Calculated properties

Calculations on the (100) surface of CsKS (space group P4/nmm) (15.1 Å film) with LDA (remark: doubtful: it includes the strain energy of another functional's geometry) yield a surface energy of 0.3 J/m². Calculations on a (11-20)-oriented surface of LiNbO3-type LiReO3 (5.1 Å slab) with PBEsol yield a surface energy of 1.3 J/m². With PBEsol, we obtain for a (100)-oriented surface of orthorhombic Pd3S (space group Cmcm, orthorhombic) (3.7 Å slab) a surface energy of 1.6 J/m². Calculations on a (100)-oriented surface of tetragonal SrMg2Sn2 (space group P4/nmm, tetragonal) (7.1 Å slab) with r²SCAN yield a surface energy of 0.6 J/m².